DFT results

Calculations on a neutral H_i center in monoclinic HgZn4Se2Te3 (Cm) (supercell size: 30 atoms, reference: pure elements) with PBEsol yield an energy of formation of 1.3 eV.
Calculations on a neutral V_Ca center in cubic CaAg5 (F-43m) (supercell of 24 atoms, under calcium-rich conditions) with PBEsol (remark: doubtful) yield an energy of formation of 2.7 eV.
Calculations on a neutral As_In center (site 2 of 2) in triclinic InGaAsSb (P1) (supercell size: 32 atoms, reference: pure elements) with r2SCAN yield an energy of formation of 1.5 eV.
With PBEsol, we obtain for a neutral Co-on-Mo antisite in MoIr2Co (I4/mmm) (32-atom cell, from the pure elements) an energy of formation of 1.1 eV.
Calculations on a neutral Cu_In center (12-fold site) in tetragonal YCuIn5 (P4/mmm) (supercell size: 28 atoms, reference: pure elements) with PBEsol (remark: doubtful) yield an energy of formation of 0.6 eV.
Calculations on a neutral Ga_i center in tetragonal La2PtZn3Ga4 (P-4m2) (supercell size: 30 atoms, reference: pure elements) with PBEsol yield an energy of formation of 1.5 eV.
With PBEsol, we obtain for a neutral N_As center (site 2 of 3) in rhombohedral Ga8NAs7 (R3) (supercell size: 32 atoms, reference: pure elements) an energy of formation of -0.1 eV.
With r2SCAN+SOC, we obtain for a neutral V_C center (site 1 of 5) in monoclinic Zr2Ta4C5Si (Pm) (supercell size: 24 atoms, reference: pure elements) (remark: doubtful: it includes the strain energy of another functional's geometry) an energy of formation of 0.7 eV.
Calculations on a neutral Zr-on-Bi antisite in Zr6GaBi2 (P-62m) (27-atom cell, from the pure elements) with r2SCAN+SOC (remark: doubtful: it includes the strain energy of another functional's geometry) yield an energy of formation of 3.1 eV.
With HSE06, we obtain for a neutral V_Sb center (site 4 of 5) in orthorhombic In3GaAlSb5 (Imm2) (supercell size: 30 atoms, reference: pure elements) (remark: doubtful: it includes the strain energy of another functional's geometry) an energy of formation of 3.0 eV.
With r2SCAN, we obtain for a neutral Ru vacancy in MgRu2Sn2 (P4/mbm) (30-atom cell, from the pure elements) an energy of formation of 0.1 eV.
With HSE06, we obtain for a neutral N interstitial in Mg8In (I4/mmm) (27-atom cell, Mg-rich) (remark: doubtful: it includes the strain energy of another functional's geometry) an energy of formation of -1.0 eV.